Computed values

With r²SCAN+rVV10, we obtain for Ta(110) with 25% of its top-layer atoms replaced by Al (remark: the added element's arrangement is assumed) a d-band centre of top-layer Ta relative to the Fermi level of 1.15 eV.